Computed values

transition-state theory on ωB97M-V//r2SCAN+rVV10 predicts that the ligand transfer F* + Zn(CH3)2 → CH3* + ZnF(CH3), which hands CH3 to a top Zn atom (originally bonded to 5 F) on (110)-oriented ZnF2 surface (1.65 nm² surface cell) (remark: r2SCAN+rVV10 missed its lab check on barriers; the products lie above the transition state) has a log10 of the rate constant of crossing the barrier in s⁻¹ (from the adsorbed state, 150 °C) of 10.3, a log10 of the rate constant of crossing the barrier in s⁻¹ (from the adsorbed state, 250 °C) of 10.6 and a log10 of the rate constant of crossing the barrier in s⁻¹ (from the adsorbed state, 350 °C) of 10.9.
TASK on r2SCAN geometries gives C2/m β-Ga2O3 with 8.33% Mn-for-Ga substitution (3.2×10²¹ dopants per cm³) (periodic supercell, dopant charge state q = 0, site next to 6 O, undoped r2SCAN cell parameters, site point group m, SOC not included) (remark: not checked against measurements; another form is close in energy, and other methods may prefer it) a calculated mean energy of the second-lowest majority-spin Mn d level in the gap (above the valence band edge) of 2.45 eV, a calculated bottom of the second-lowest majority-spin Mn d level in the gap (above the valence band edge) of 2.26 eV, a calculated top of the second-lowest majority-spin Mn d level in the gap (above the valence band edge) of 2.54 eV, a filling of the second-lowest majority-spin Mn d level in the gap of 0.0 % and a share on Mn of the second-lowest majority-spin Mn d level in the gap of 61 %.
r2SCAN ΔSCF on r2SCAN+rVV10 geometries gives an F atom (in F5W; bonded to W) of the adsorbed product of the step O-H* + WF6 → O-WF5* + HF on amorphous Al2O3 surface with OH at an areal density of 7.2 nm⁻² (adsorbed at a surface density of 0.90 × 10¹⁴ per cm²) (remark: its lab check passed, but had no case like this; one small patch, and a learned potential made the glass; the surface is metastable, as it has a lower form; the product may have lower forms; less sure, as electrons probably drifted into a level that the hole pulls down) a core-level F 1s binding energy (from the vacuum level of the adsorbate-free surface, calibrated to one measured line) of 690.38 eV.
r2SCAN ΔSCF on r2SCAN+rVV10 geometries predicts that a surface Zn atom (bonded to 3 S, and to Br of the adsorbate; 0.1 Å below the adsorbate-free surface's top heavy atom) beside reacted HBr (split into Br (on Zn) and H (on S)) on bare zinc-blende ZnS(110) (adsorbed at a surface density of 0.82 × 10¹⁴ per cm²) (remark: its lab check passed, but had no case like this; other products may be lower) has a core-level Zn 2p3/2 binding-energy shift (relative to the substrate's own line) of -0.48 eV, an initial-state part of the Zn 2p3/2 shift (relative to the substrate's own line) of -0.79 eV and a final-state (screening) part of the Zn 2p3/2 shift (relative to the substrate's own line) of 0.31 eV.
HSE06-D3(BJ)//r2SCAN+rVV10 with a ωB97M-V cluster correction predicts that the reaction N-H* + Si2H6 → N-SiH2(SiH3)* + H2 (first ligand exchange) on (0001)-oriented beta-Si3N4 with surface concentrations of 6.0 NH2/nm2 and 6.0 NH/nm2 (1.50 nm² supercell) (remark: not checked against measurements) has an adsorption energy before reaction (negative if bound) of -0.43 eV, a reaction energy (from the separated reactants to the separated products) of -0.74 eV, a reaction energy (from the separated reactants to the adsorbed products, before desorption) of -0.80 eV and a desorption energy of the gaseous product of 0.06 eV.
rev-vdW-DF2//r2SCAN+rVV10 predicts that the reaction OMe* → H2C=O* + H* (ligand's decomposition on a metal; following MeOH → OMe* + H) on bare Ir(111) facet (1.02 nm² surface cell) (remark: not checked against measurements) has a reaction energy of 0.06 eV and a reaction energy (to the product, at the best site found) of -0.24 eV.
HSE06 predicts that Mn on In's site in bixbyite In2O3 [Ia-3] (on the In site with 6 O neighbours at a mean 2.19 Å, net spin 3 μB at charge +1 and 4 μB at charge 0, in a metastable form at charge +1) (remark: the host also self-traps holes; such barriers missed their lab check, and real ones can be far lower) has a classical capture barrier from the configuration-coordinate curves (hole capture at charge 0) of 0.04 eV and a Marcus capture barrier (hole capture at charge 0) of 0.01 eV.
PBEsol on HSE06 geometries gives gallium at the silicon position adjacent to lithium in an interstitial position in alpha-quartz silicon(IV) oxide [P3221] (charge -1, spin 1/2, about C1 symmetry, nucleus: Ga with 4 O at 1.85 to 2.11 Å, part of the defect and with the most spin) (remark: this charge is never the stable one; the isotropic part lacks core polarization) an isotropic ⁶⁹Ga hyperfine coupling a of 3723 MHz and an axial ⁶⁹Ga hyperfine coupling b (A∥ = a + 2b) of 45.3 MHz.
r2SCAN+rVV10 predicts that a single Co adatom on one layer of pseudomorphic Re on Ru(0001) (remark: this method missed its lab check on metal adatoms; the added element's arrangement is assumed) has an adsorption energy from the free atom (negative if bound) of -4.349 eV.
r2SCAN+rVV10 gives rock-salt MgO with 1 Sc for Mg and 1 Li for Mg in 16 formula units (lowest arrangement found, stress-free, space group I4/mmm) (remark: not checked against measurements) a largest displacement of O from its ideal site of 0.05 Å.
TASK on r2SCAN geometries predicts that AlAs (F-43m) with S on 3.12% of the As sites (6.8×10²⁰ cm⁻³) (periodic array of neutral dopants, at the undoped r2SCAN lattice, no spin-orbit coupling) (remark: the same calculation in HSE06 missed its lab check) has a calculated change in the band gap (undoped host with as many electrons in jellium) of -0.054 eV, an optical effective mass (undoped host with as many electrons in jellium) of 0.383 m_e and a unscreened plasma energy (undoped host with as many electrons in jellium) of 1.57 eV.
PBEsol ΔSCF on r2SCAN+rVV10 geometries predicts that a surface Cu atom (bonded to 9 Cu, and to Al of the adsorbate; 0.1 Å below the adsorbate-free surface's top heavy atom) beside intact adsorbed AlMeCl2 on bare (111)-oriented copper surface (adsorbed at a surface density of 1.14 × 10¹⁴ per cm²) (remark: its lab check passed, but had no case like this) has a core-level Cu 2p3/2 binding energy (from the Fermi level, calibrated to one measured line) of 932.94 eV and a core-level Cu 2p3/2 binding-energy shift (relative to the substrate's own line) of 0.13 eV.
r2SCAN+rVV10 predicts that the band of the C-C stretch of CH3 bonded to C (mixed with the rock of CH3 bonded to C; the higher in wavenumber of 2 such; one mode per cell) at the reacting site after the step Si-H* + Hf(NEtMe)4 → Si-NEtMe* + HfH(NEtMe)3 on Si(100)-(2×1):H with one H bonded to each Si of every dimer (cell area 1.2 nm²) (remark: the product may have lower forms) has a mean length of the stretching bonds of 1.521 Å, a Cartesian force constant between the bond's two atoms (along the bond) of 18.2 eV/Å² and a share of the named motion in the band of 40 %.
r2SCAN ΔSCF on r2SCAN+rVV10 geometries predicts that a C atom (in C4H10AlO; bonded to 3 H and C, and to Cu of the surface) of reacted AlMe2(OiPr) (split into C4H10AlO (on Cu and O) and CH3 (on O)) on bare, unpassivated (111) Cu2O (adsorbed at a surface density of 0.81 × 10¹⁴ per cm²) (remark: not checked against measurements; another termination may be more stable; the surface is metastable, as it has a lower form; includes a rearrangement of the slab; other products may be lower) has a core-level C 1s binding-energy shift (relative to C bonded to 3 H and C in gaseous AlMe2(OiPr)) of 0.04 eV, an initial-state part of the C 1s shift (relative to C bonded to 3 H and C in gaseous AlMe2(OiPr)) of 2.23 eV and a final-state (screening) part of the C 1s shift (relative to C bonded to 3 H and C in gaseous AlMe2(OiPr)) of -2.19 eV.
rev-vdW-DF2 predicts that a lone niobium adatom on otherwise adsorbate-free β-Mo2N(001) (remark: the same calculation in r2SCAN+rVV10 missed its lab check on metal adatoms; one such structure, met by chance) has an adsorption energy from the free atom, once it has entered or rearranged the surface of -6.461 eV.
rev-vdW-DF2 predicts that the surface reaction (CH3)3CNH2(a) → (CH3)3CNH(a) + H(a) on the Al termination of Al3Ta(110) in the presence of 17.2 preadsorbed Al atoms per nm² (surface cell area 1.4 nm²) has a N-H distance in the transition state (breaking bond) of 1.60 Å, a magnitude of the transition state's imaginary frequency (rigid slab) of 825 cm-1, a net Bader charge on the adsorbate in the transition state of -1.04 e and a zero-point correction to the forward barrier of -0.26 eV.